DFT results

r2SCAN predicts that Tl2AgSbSe4 (I-42m) has an energy of formation of -0.31 eV per atom.